DFT results

- Ge–O bond cleavage in Ge(OH)2F-OGe(OH)3 (a cluster model of GeO2) by OH⁻ in aqueous solution, with 3 extra explicit water molecules and 1 M etchant, via an associative route: LC-ωPBE-D3(BJ)/SMD//B3LYP-D4 (remark: this method missed its lab check) ΔG‡ at 25 °C (maximum rise in G from the reactants or any prior minimum) 58.2 kJ mol⁻¹, log10 of the Eyring rate constant per bond (s⁻¹) at 25 °C and 1 M etchant 2.6
- β-Si3N4(0001) terminated with 6.0 NH2 and 6.0 NH groups per nm², reaction N-H* + GaMe3 → N-GaMe2* + CH4 (first ligand exchange), 1.50 nm² supercell: ωB97M-V//r2SCAN+rVV10 (remark: not checked against measurements) adsorption energy prior to reaction, negative for binding -1.06 eV, ΔE_rxn from the separated reactants to the separated products -0.92 eV, energy of the adsorbed products relative to the separated reactants, before desorption -1.08 eV, ΔE_des of the gaseous product 0.17 eV
- tausonite (strontium titanate), Sb at the Ti position (Sb_Ti): hybrid DFT (HSE06) minimum Sb–O interatomic distance in charge state +1 1.95 angstrom, off-center displacement of Sb (charge state +1) 0.00 angstrom
- diffusion of the interstitial C along the Σ5 (310)[001] symmetric tilt grain boundary in CsCl-type NiAl: DFT (r2SCAN) (remark: not checked against measurements) E_seg relative to the same defect in bulk NiAl (negative = bound) -2.00 eV